Formula, Symmetry, Method, Net moment with spins free to turn [μB per formula unit]
Mn3GaN, Pm-3m, "r²SCAN, by a search for non-collinear orders", 0.00
Cu2O(SO4), C2/m, "r²SCAN, by a search for non-collinear orders", 0.00